Sn3Ge2Si3 (P3m1), at 1.5 GPa | r²SCAN (remark: without LO-TO splitting) | highest phonon wavenumber at q = 0 (without LO–TO splitting): 381 1/cm
In₂PAs (P3m1), -1.2% (0001) biaxial strain | r²SCAN | strain component in the direction normal to (0001): 0.650 %
YIn2AlN4 (Pm) | r²SCAN (remark: without LO-TO splitting) | highest phonon wavenumber at q = 0 (without LO–TO splitting): 692 1/cm
Mg₂In₂O₅ (magnesium indium oxide) (R3m), +3% axial strain in the [0001] direction | GGA-PBEsol | minimum optical phonon frequency ω_min at the Γ point (imaginary modes negative): 61.54 1/cm | average electronic part of the relative permittivity: 4.107 | n∞ (orientational average): 2.027 | birefringence (ne − no): -0.048
HfTi₂WN₄ (hafnium titanium tungsten nitride) (Pmm2) | r²SCAN | density ρ: 10.55 g/cm^3 | ⟨dNN⟩: 2.137 Å | cell parameter a: 2.949 Å | length of lattice vector b: 5.380 Å | c: 5.102 Å | mean bond length between the Ti site and its 6 nearest neighbours: 2.170 Å
Li₃CeBi₂ intermetallic (P3̄m1), +0.75% (101̄0) biaxial strain | HSE | computed VBM–CBM gap: 0.3 eV
CdWN2 (P63mc) | HSE | computed VBM–CBM gap: 0.0 eV
BiIn₃S₂Te₄ (R3m) | r2SCAN+D3(BJ)-ATM+SOC | computed VBM–CBM gap: 0.0 eV
Cd₄ZnS₄Se (R3m) | GGA-PBEsol | directional harmonic mean hole mass ⟨1/mh*⟩⁻¹: 0.268 m0 | GH: 19.17 GPa | E_Hill: 52.14 GPa | C11: 92.60 GPa | C12: 48.13 GPa
PtNiSi (platinum nickel silicide) (P3m1) | N12 | E_form: -0.7 eV/atom
La₂P (lanthanum phosphide) (I4₁/amd) | HSE | minimum optical phonon frequency ω_min at the Γ point (imaginary modes negative): 70.85 1/cm
Sr₂BiNbO₆ (strontium bismuth niobium oxide) (R3̄) | r²SCAN (remark: without LO-TO splitting) | highest phonon wavenumber at q = 0 (without LO–TO splitting): 745 1/cm
WGa intermetallic (Cmcm) | GGA-PBEsol | density ρ: 14.05 g/cm^3 | ⟨dNN⟩: 2.573 Å | cell parameter a: 2.686 Å | length of lattice vector b: 10.09 Å | c: 4.420 Å | mean bond length between the Ga site and its 2 nearest neighbours: 2.560 Å
Ru₄GeSi (P4/mmm), using the Pt₄GeSi cell parameters | r2SCAN-L | density of states within about 0.2 eV of the Fermi energy: 1.516 states/eV per atom
Al₂Te₃ (aluminum telluride) (Imm2) | r²SCAN | V/N: 33 Å³/atom
VTaP2 (P-3m1) | HSE | computed VBM–CBM gap: 0.0 eV
Ru₂Si (ruthenium silicide) (Fm3̄m), at 12 gigapascals | r²SCAN | density of states within about 0.2 eV of the Fermi energy: 0.967 states/eV per atom | mean magnitude of the group velocity on the Fermi surface: 5.453 10⁵ m/s
Re₂S₃Te (Pm) | HISS+SOC | computed VBM–CBM gap: 0.0 eV
Na₂AgScCl₆ (sodium silver scandium chloride) (R3̄) | PBEsol+SOC | directional harmonic mean hole mass ⟨1/mh*⟩⁻¹: 1.639 m0
Mg₃CdZn₄Se₈ (magnesium cadmium zinc selenide) (P3m1) | DD-r2SCANH | computed lowest direct band-gap energy E_dir: 2.682 eV
RbBrF₂ (R3̄m), -2.25% (0001) biaxial strain | r2SCAN+D3(BJ) | strain energy Es: 1.475 meV per atom | direction-averaged in-plane stress σip (positive for tension): -0.394 GPa
Ga2AlBP4 (R3m) | HSE | computed VBM–CBM gap: 1.7 eV
Pt₂P₃N (P2₁) | optB86b-vdW (remark: doubtful: it includes the strain energy of another functional's geometry) | mixing energy relative to PtN₂ and PtP₂ in the Pa3̄ structure: 70.97 meV per atom
LuCoIn₅ intermetallic (P4/mmm) | GGA-PBEsol | minimum optical phonon frequency ω_min at the Γ point (imaginary modes negative): 72.34 1/cm | phonon contribution to the basal-plane electrical resistivity at 300 K: 11.47 μΩ-cm | c-axis electron-phonon resistivity at 300 K: 19.71 μΩ-cm | dimensionless electron–phonon coupling λel-ph: 0.229 | conduction-electron mean free path at 300 K: 13.56 nm